Simulation summary

1. trigonal Hg₂ZnTe₃ (11-20) surface [P3m1], 9.0 Å slab: PBEsol IP 5.01 eV
2. YHOS [P21/m], (010) surface, 7.7 Å film: HSE06 IP 5.65 eV
3. tetragonal Sr₂CuOsO₆ (100) surface [I4/m], 5.3 Å slab: r²SCAN IP 4.60 eV
4. tetragonal CuIn₂AsS₂ (100) surface [I-4m2], 10.2 Å slab: HSE06 IP 4.71 eV